Calculated properties

gaseous ZnI, name: zinc monoiodide | ωB97M-V//ωB97X-D3(BJ) | Zn 4s character of the vertically ionized orbital: 55 % | I 5p character of the vertically ionized orbital: 34 % | residual weight of the vertically ionized orbital after projecting out the occupied free-atom shells: 9 % | r<sub>rms</sub> (ionized orbital, vertical ionization): 2.1 Å
gaseous Zn(nPr), name: propylzinc | ωB97M-V//ωB97X-D3(BJ) | Zn 4s character of the vertically ionized orbital: 48 % | C 2p character of the vertically ionized orbital: 30 % | C 2s character of the vertically ionized orbital: 5 % | residual weight of the vertically ionized orbital after projecting out the occupied free-atom shells: 13 % | r<sub>rms</sub> (ionized orbital, vertical ionization): 2.0 Å